DFT results

compound, symmetry, functional, remark, enthalpy of mixing ΔH_mix from the Immm end members Al5AsSe4 and Al5AsTe4 [meV/atom]
Al5AsTe3Se, Imm2, r2SCAN, doubtful: the cell and its end members may not have kept one structure, 11.65